Simulation summary

Q: What does HSE06 give for ThIn2PbTe4 in P2/m?
A: The calculated largest energy gap near the Fermi level is 0.813 eV and the calculated HOMO-LUMO energy gap ΔE_HL is 0.813 eV.